According to AM05, Ca<sub>2</sub>SrBaSb<sub>2</sub> (I4mm) (remark: doubtful: it includes the strain energy of another functional's geometry) has a ΔH<sub>mix</sub> relative to SrCaSb (I4/mmm) and BaCaSb (I4/mmm) of 4.720 meV atom⁻¹.